First-principles data

compound  symmetry  system  method  density of states within about 0.4 eV of the Fermi level [states/eV per atom]
CaMg14Nb  P-6m2  under biaxial strain of +1.6% in the (0001) plane, other dimensions fixed  WC  0.610